Relaxed structures from a DFT study of SiH2Cl2 adsorbed on Si-terminated tetragonal WSi2(112) precovered with 18.5 W per nm²

They can include metastable forms and reference structures, such as a clean host or a free molecule. Learned potentials proposed many of the starting structures, and made any amorphous part.

A slab (Cl2H2Si61W47), relaxed in rev-vdW-DF2 with the first 48 atoms held:
112
Lattice="12.8777 0 0 -3.2607 9.6582 0 0 0 27.5" pbc="T T F"
Si 3.079 3.092 6
Si 9.518 3.092 6
Si -0.154 6.311 6
Si 6.285 6.311 6
Si 3.051 9.531 6
Si 9.49 9.531 6
Si 5.51 2.3 6.67
Si 11.949 2.3 6.67
Si 2.276 5.519 6.67
Si 8.715 5.519 6.67
Si -0.957 8.739 6.67
Si 5.482 8.739 6.67
W 1.479 1.485 7.322
W 7.918 1.485 7.322
W 4.685 4.705 7.322
W 11.124 4.705 7.322
W 1.451 7.924 7.322
W 7.89 7.924 7.322
Si 3.887 0.671 7.973
Si 10.326 0.671 7.973
Si 0.654 3.89 7.973
Si 7.093 3.89 7.973
Si 3.86 7.109 7.973
Si 10.299 7.109 7.973
Si 3.085 3.098 8.643
Si 9.524 3.098 8.643
Si -0.148 6.317 8.643
Si 6.29 6.317 8.643
Si 3.057 9.537 8.643
Si 9.496 9.537 8.643
W 5.493 2.283 9.294
W 11.932 2.283 9.294
W 2.26 5.503 9.294
W 8.699 5.503 9.294
W -0.973 8.722 9.294
W 5.465 8.722 9.294
Si 1.462 1.468 9.946
Si 7.901 1.468 9.946
Si 4.668 4.688 9.946
Si 11.107 4.688 9.946
Si 1.435 7.907 9.946
Si 7.874 7.907 9.946
Si 3.893 0.676 10.616
Si 10.332 0.676 10.616
Si 0.66 3.896 10.616
Si 7.099 3.896 10.616
Si 3.866 7.115 10.616
Si 10.304 7.115 10.616
W 3.062 3.083 11.3
W 9.511 3.08 11.278
W -0.153 6.303 11.303
W 6.27 6.307 11.29
W 3.052 9.514 11.299
W 9.474 9.537 11.307
Si 5.491 2.274 11.913
Si 8.71 5.532 11.871
Si -0.968 8.74 11.939
Si 11.92 2.267 11.97
Si 2.244 5.483 11.973
Si 5.452 8.691 11.96
Si 7.924 1.447 12.59
Si 1.449 1.49 12.633
Si 4.675 4.693 12.589
Si 11.108 4.709 12.558
Si 1.455 7.92 12.593
Si 7.884 7.923 12.591
W 7.115 3.918 13.128
W 3.909 0.665 13.198
W 10.312 7.161 13.2
W 10.327 0.67 13.293
W 0.641 3.904 13.308
W 3.853 7.083 13.28
Si 9.522 3.032 13.909
Si 3.06 3.084 13.948
Si -0.142 6.282 13.908
Si 6.238 6.3 14.017
Si 3.081 9.497 13.967
Si 9.465 9.533 14.012
Si 8.719 5.737 14.404
Si 5.795 2.326 14.544
Si 5.422 8.612 14.67
Si -0.958 8.907 14.683
Si 11.846 2.33 14.767
Si 2.179 5.387 14.804
W 10.93 4.728 15.126
W 4.798 4.593 15.217
W 7.838 7.903 15.245
W 1.472 8.038 15.188
W 7.99 1.323 15.321
W 1.391 1.587 15.264
W 7.758 3.868 15.72
W 3.929 1.399 15.909
W 10.423 0.598 16.102
W 3.746 6.902 16.191
W 0.4 4.009 16.272
W -0.891 6.887 16.255
W -2.891 8.951 16.62
W 6.165 0.059 16.734
W 6.545 6.146 16.823
W 10.136 3.062 16.94
W 3.038 3.786 16.893
W 9.211 6.155 16.936
W 5.906 2.826 17.204
W 1.408 6.194 17.247
W 5.369 8.544 17.17
W -0.203 9.13 17.218
W -0.465 1.716 17.351
Si 7.982 4.281 18.201
H 5.955 7.108 18.326
H 11.209 2.785 18.467
Cl 9.61 7.721 18.744
Cl 4.251 3.621 18.957

A slab (Cl2H2Si61W47), relaxed in rev-vdW-DF2 with the first 48 atoms held:
112
Lattice="12.8777 0 0 -3.2607 9.6582 0 0 0 27.5" pbc="T T F"
Si 3.079 3.092 6
Si 9.518 3.092 6
Si -0.154 6.311 6
Si 6.285 6.311 6
Si 3.051 9.531 6
Si 9.49 9.531 6
Si 5.51 2.3 6.67
Si 11.949 2.3 6.67
Si 2.276 5.519 6.67
Si 8.715 5.519 6.67
Si -0.957 8.739 6.67
Si 5.482 8.739 6.67
W 1.479 1.485 7.322
W 7.918 1.485 7.322
W 4.685 4.705 7.322
W 11.124 4.705 7.322
W 1.451 7.924 7.322
W 7.89 7.924 7.322
Si 3.887 0.671 7.973
Si 10.326 0.671 7.973
Si 0.654 3.89 7.973
Si 7.093 3.89 7.973
Si 3.86 7.109 7.973
Si 10.299 7.109 7.973
Si 3.085 3.098 8.643
Si 9.524 3.098 8.643
Si -0.148 6.317 8.643
Si 6.29 6.317 8.643
Si 3.057 9.537 8.643
Si 9.496 9.537 8.643
W 5.493 2.283 9.294
W 11.932 2.283 9.294
W 2.26 5.503 9.294
W 8.699 5.503 9.294
W -0.973 8.722 9.294
W 5.465 8.722 9.294
Si 1.462 1.468 9.946
Si 7.901 1.468 9.946
Si 4.668 4.688 9.946
Si 11.107 4.688 9.946
Si 1.435 7.907 9.946
Si 7.874 7.907 9.946
Si 3.893 0.676 10.616
Si 10.332 0.676 10.616
Si 0.66 3.896 10.616
Si 7.099 3.896 10.616
Si 3.866 7.115 10.616
Si 10.304 7.115 10.616
W 3.076 3.09 11.304
W 9.509 3.078 11.281
W -0.16 6.3 11.288
W 6.27 6.313 11.274
W 3.045 9.524 11.286
W 9.485 9.529 11.283
Si 5.487 2.276 11.933
Si 8.705 5.512 11.857
Si -0.959 8.732 11.903
Si 11.916 2.268 11.981
Si 2.247 5.483 11.979
Si 5.443 8.704 11.973
Si 7.879 7.932 12.544
Si 1.474 1.49 12.59
Si 7.917 1.46 12.595
Si 4.681 4.705 12.602
Si 11.121 4.694 12.575
Si 1.445 7.911 12.568
W 3.897 0.657 13.247
W 7.085 3.909 13.182
W 10.305 7.134 13.209
W 10.322 0.669 13.291
W 0.662 3.89 13.283
W 3.861 7.101 13.275
Si 9.537 3.037 13.883
Si 3.055 3.13 13.913
Si -0.128 6.228 13.917
Si 6.262 6.317 13.93
Si 3.078 9.484 13.906
Si 9.438 9.579 13.901
Si 8.692 5.656 14.33
Si -0.963 8.779 14.499
Si 5.639 2.308 14.588
Si 2.269 5.417 14.812
Si 11.795 2.256 14.858
Si 5.422 8.564 14.852
W 1.444 7.914 15.12
W 7.906 7.906 15.13
W 7.986 1.395 15.213
W 1.428 1.535 15.161
W 4.869 4.715 15.247
W 11.021 4.696 15.154
W 8.055 3.884 15.878
W 10.352 0.535 16.276
W 3.742 2.313 16.276
W 0.554 3.921 16.289
W -0.853 6.883 16.301
W 3.749 7.115 16.254
W 5.783 0.365 16.447
W -2.82 8.962 16.362
W 9.36 6.31 16.715
W 6.271 6.514 16.691
W -0.204 9.414 16.84
W 10.487 2.959 17.092
W 6.141 2.887 17.234
W 2.892 4.551 17.218
W 4.787 9.232 17.294
W -0.188 1.668 17.368
W 1.422 6.527 17.465
Si 7.91 4.663 18.199
H 9.046 5.974 18.471
H 6.698 3.488 18.896
Cl 6.535 6.211 19.189
Cl 9.5 3.475 19.379

A slab (Si60W47), relaxed in rev-vdW-DF2 with the first 48 atoms held:
107
Lattice="12.8777 0 0 -3.2607 9.6582 0 0 0 27.5" pbc="T T F"
Si 3.079 3.092 6
Si 9.518 3.092 6
Si -0.154 6.311 6
Si 6.285 6.311 6
Si 3.051 9.531 6
Si 9.49 9.531 6
Si 5.51 2.3 6.67
Si 11.949 2.3 6.67
Si 2.276 5.519 6.67
Si 8.715 5.519 6.67
Si -0.957 8.739 6.67
Si 5.482 8.739 6.67
W 1.479 1.485 7.322
W 7.918 1.485 7.322
W 4.685 4.705 7.322
W 11.124 4.705 7.322
W 1.451 7.924 7.322
W 7.89 7.924 7.322
Si 3.887 0.671 7.973
Si 10.326 0.671 7.973
Si 0.654 3.89 7.973
Si 7.093 3.89 7.973
Si 3.86 7.109 7.973
Si 10.299 7.109 7.973
Si 3.085 3.098 8.643
Si 9.524 3.098 8.643
Si -0.148 6.317 8.643
Si 6.29 6.317 8.643
Si 3.057 9.537 8.643
Si 9.496 9.537 8.643
W 5.493 2.283 9.294
W 11.932 2.283 9.294
W 2.26 5.503 9.294
W 8.699 5.503 9.294
W -0.973 8.722 9.294
W 5.465 8.722 9.294
Si 1.462 1.468 9.946
Si 7.901 1.468 9.946
Si 4.668 4.688 9.946
Si 11.107 4.688 9.946
Si 1.435 7.907 9.946
Si 7.874 7.907 9.946
Si 3.893 0.676 10.616
Si 10.332 0.676 10.616
Si 0.66 3.896 10.616
Si 7.099 3.896 10.616
Si 3.866 7.115 10.616
Si 10.304 7.115 10.616
W 3.074 3.088 11.309
W 9.505 3.079 11.275
W -0.154 6.299 11.284
W 6.264 6.31 11.27
W 3.046 9.523 11.291
W 9.485 9.533 11.28
Si 5.485 2.272 11.945
Si 8.698 5.512 11.859
Si -0.957 8.734 11.901
Si 11.912 2.272 11.973
Si 2.246 5.482 11.982
Si 5.443 8.705 11.973
Si 7.876 7.933 12.534
Si 1.468 1.49 12.591
Si 7.921 1.462 12.601
Si 4.681 4.702 12.604
Si 11.117 4.693 12.556
Si 1.449 7.912 12.565
W 7.087 3.908 13.2
W 10.311 7.135 13.187
W 3.894 0.65 13.255
W 10.323 0.682 13.278
W 0.648 3.891 13.289
W 3.867 7.096 13.288
Si 3.046 3.12 13.925
Si 9.495 3.058 13.912
Si -0.134 6.247 13.918
Si 6.264 6.309 13.937
Si 3.085 9.489 13.913
Si 9.444 9.559 13.902
Si 8.71 5.644 14.334
Si -0.974 8.767 14.502
Si 5.666 2.323 14.629
Si 11.806 2.257 14.809
Si 2.249 5.419 14.826
Si 5.422 8.594 14.818
W 11.014 4.725 15.134
W 1.455 7.906 15.115
W 7.892 7.901 15.103
W 7.983 1.418 15.233
W 1.419 1.513 15.165
W 4.854 4.705 15.253
W 7.954 3.942 15.983
W 10.367 0.528 16.228
W 3.728 2.25 16.263
W 0.51 3.911 16.266
W -0.946 6.88 16.299
W 3.82 7.074 16.278
W -2.848 8.949 16.396
W 5.81 0.313 16.465
W 9.104 6.207 16.737
W 6.411 6.374 16.671
W -0.213 9.353 16.846
W 10.347 2.999 16.902
W 6.018 2.869 17.213
W 2.849 4.505 17.191
W -0.287 1.639 17.325
W 4.833 9.18 17.277
W 1.447 6.573 17.37
